| Compound | Symmetry | System | Method | Remark | Result |
|---|---|---|---|---|---|
| MgRbSb | P4/nmm | (100) face, 17.0 Å thick layer | HSEsol+SOC | - | calculated band gap 1.31 eV |
| RhIrLa6O14 | C2/m | - | MACE-MPA-0 (machine-learned potential) | - | transverse speed of sound in a polycrystal 2.703 km/s; elastic Debye temperature 367.3 K |
| CaPdAg | Imma | - | DFT-r2SCAN | - | volume 20.1 Å³/atom |
| Pd3Ca2Si | R-3m | neutral missing Ca atom, supercell size: 24 atoms, reference: pure elements | DFT-HSE06 | doubtful: it includes the strain energy of another functional's geometry | defect formation energy 1.19 eV |